Computed values

crystal	space group	case	functional	ε_s
monoclinic Ag3AlGa2O6	C2/m	same cell size and shape as Na3AlGa2O6	r2SCAN meta-GGA	15.2